{"compound": "ordered In0.5Al0.5P0.5As0.5", "space_group": "P3m1, No. 156", "method": "GFN1-xTB (tight binding)", "wavenumber of the lowest-lying optical phonon at the Brillouin zone centre (negative if imaginary) [cm-1]": 16.81}
{"compound": "ordered LuTa0.5Nb0.5O4", "space_group": "C2, No. 5", "method": "SevenNet-l3i5 (machine-learned potential)", "wavenumber of the lowest-lying optical phonon at the Brillouin zone centre (negative if imaginary) [cm-1]": 97.67}